AgAuIn2Se4 (I-4) was studied in HSE06, where its E$_{form}$ equals -0.5 eV per atom. Within r²SCAN+rVV10, Ba5PbSr2Ta4O18 (P-6) is found to have an E$_{form}$ of -3.2 eV per atom. Ti5Pb (Cmmm) was studied in HSE06, where its E$_{form}$ equals -0.1 eV per atom. orthorhombic RbAsSe$_3$ (Immm, no. 71) was studied in r²SCAN, where its E$_{form}$ equals -0.5 eV per atom. Within AM05, tetragonal BeGeSb$_2$ (I-42d, no. 122) is found to have an E$_{form}$ of 0.1 eV per atom. cubic RhAl$_3$ (Pm-3n, no. 223) was studied in PET-OMAD-S (machine-learned potential), where its E$_{form}$ equals -0.6 eV per atom. AuBiTe2 (R-3m) was studied in PBEsol, where its E$_{form}$ equals -0.1 eV per atom. hexagonal Hf$_6$Se$_5$S (P-62m, no. 189) was studied in LAK (remark: doubtful: it includes the strain energy of another functional's geometry), where its E$_{form}$ equals -1.1 eV per atom. Within LDA, tetragonal In$_5$B$_2$Sb$_7$ (I-4m2, no. 119) (remark: doubtful: it includes the strain energy of another functional's geometry) is found to have an E$_{form}$ of 0.2 eV per atom. Within rev-vdW-DF2, tetragonal NbMo$_2$Pt (P4/mmm, no. 123) (remark: doubtful: it includes the strain energy of another functional's geometry) is found to have an E$_{form}$ of -0.2 eV per atom. orthorhombic PbMgSnSe$_3$ (Imm2, no. 44) was studied in HSE06, where its E$_{form}$ equals -0.8 eV per atom. trigonal Ta$_5$NbC$_3$ (P3m1, no. 156) was studied in r²SCAN+D3(BJ)-ATM, where its E$_{form}$ equals -0.7 eV per atom. Within r²SCAN, rhombohedral Ta$_2$CoNi$_3$ (R-3m, no. 166) is found to have an E$_{form}$ of -0.2 eV per atom. Within MACE-MPA-0 (machine-learned potential), orthorhombic Sc$_3$HfN$_4$ (Cmmm, no. 65) is found to have an E$_{form}$ of -2.0 eV per atom. Within r²SCAN, tetragonal TiCu$_2$Al$_2$ (I4/mmm, no. 139) is found to have an E$_{form}$ of -0.2 eV per atom. orthorhombic Al$_5$As$_4$Sb (Imm2, no. 44) was studied in r²SCAN+D3(BJ), where its E$_{form}$ equals -0.5 eV per atom. RbCdLaF6 (P312) was studied in PBEsol, where its E$_{form}$ equals -3.1 eV per atom. rhombohedral AlLaAg$_2$ (R-3m, no. 166) was studied in SCAN+rVV10, where its E$_{form}$ equals -0.4 eV per atom. Within mBEEF, tetragonal PtCd$_2$In (P4/mmm, no. 123) is found to have an E$_{form}$ of -0.1 eV per atom. Within PBEsol, La3O4I (P4/mmm) is found to have an E$_{form}$ of -3.3 eV per atom. Within MACE-MPA-0 (machine-learned potential), rhombohedral Li$_2$TlAsI$_6$ (R-3, no. 148) is found to have an E$_{form}$ of -0.8 eV per atom. Within SOGGA, hexagonal Sc$_3$GaO (P6$_3$/mmc, no. 194) is found to have an E$_{form}$ of -1.5 eV per atom. Within PBEsol, Y3GaN (Pm-3m) is found to have an E$_{form}$ of -1.1 eV per atom. tetragonal Zr$_4$PdPt (P4/mmm, no. 123) was studied in HSE06, where its E$_{form}$ equals -0.7 eV per atom. Within PBEsol+D3(BJ), chalcopyrite AgAlSe2 (I-42d) is found to have an E$_{form}$ of -0.5 eV per atom. orthorhombic IrBiTe (Pca2$_1$, no. 29) was studied in PET-MAD-S 1.6 (machine-learned potential), where its E$_{form}$ equals -0.3 eV per atom. Within PET-OMAD-S (machine-learned potential), HfSi3C4 (Amm2) is found to have an E$_{form}$ of 0.0 eV per atom. Within PBEsol, cubic AlVO$_4$ (F-43m, no. 216) is found to have an E$_{form}$ of -2.7 eV per atom. Within HSE06, monoclinic Hf$_3$TiRu$_2$Pt$_2$Sb$_4$ (C2, no. 5) is found to have an E$_{form}$ of -1.0 eV per atom. Within r²SCAN+D3(BJ)-ATM, Ca2ScWO6 (C2/m) is found to have an E$_{form}$ of -3.2 eV per atom. Within rev-vdW-DF2, hexagonal Sc$_3$Au$_2$Zn$_3$ (P-62m, no. 189) (remark: doubtful: it includes the strain energy of another functional's geometry) is found to have an E$_{form}$ of -0.6 eV per atom. Within MACE-MPA-0 (machine-learned potential), EuSb2O4I (P4/mmm) is found to have an E$_{form}$ of -1.8 eV per atom.